Calculated properties

SevenNet-0 (machine-learned potential) run on MnPt4Co5 in P4/m finished: K0 = 191 GPa
rev-vdW-DF2 run on rhombohedral ZnSb2Te in R3m finished: K0 = 35 GPa
PET-OMat-S (machine-learned potential) run on triclinic Zn4TeSSe2 in P1 finished: K0 = 53 GPa
DFT-r2SCAN run on tetragonal dihafnium silicide in I4/mcm finished: K0 = 147 GPa